clean TiN(100) vs. amorphous Si3N4 (4.3 NH2/nm², 4.3 NH/nm²), initial uptake of RuO4 after the inhibitor ethanethiol (100 Pa; a layer with a one-molecule gap in each cell wherever it stays), gas-phase precursor at a pressure of 10 Pa by transition-state theory on optB88-vdW//r²SCAN+rVV10 (no better than guessing on published processes) (remark: r2SCAN+rVV10 missed its lab check on sticking probabilities; first steps on ideal surfaces, not a film's selectivity; one patch of a glass that a learned potential made; the slab has a lower form; this approach missed its lab check on selectivity; uptake on TiN(100) is rough) → log₁₀ of the uptake selectivity ratio, TiN(100) over Si3N4, at 150 °C 7.9, log₁₀ of the uptake selectivity ratio, TiN(100) over Si3N4, at 250 °C 7.3